* ZrNb<sub>2</sub>C<sub>2</sub> (C2/c, #15): r²SCAN mass density 7.20 g/cm³, E<sub>compound</sub> − E<sub>competing</sub> phases 71 meV/atom, E<sub>coh</sub> per atom 7.44 eV per atom, DOS at E<sub>F</sub> 0.46 per eV per atom
* Bi<sub>2</sub>FeO<sub>6</sub> (P321, #150): r2SCAN+U mass density 8.14 g/cm³, E<sub>compound</sub> − E<sub>competing</sub> phases 42 meV/atom, DOS at E<sub>F</sub> 0.19 per eV per atom
* Sb<sub>16</sub>Te<sub>3</sub> (R-3m, #166): r2SCAN+rVV10 mass density 6.50 g/cm³, E<sub>compound</sub> − E<sub>competing</sub> phases 2 meV/atom, E<sub>coh</sub> per atom 2.76 eV per atom, DOS at E<sub>F</sub> 0.05 per eV per atom
* Na<sub>4</sub>RuO<sub>4</sub> (P-1, #2): r²SCAN mass density 3.38 g/cm³, E<sub>compound</sub> − E<sub>competing</sub> phases 88 meV/atom, E<sub>coh</sub> per atom 3.85 eV per atom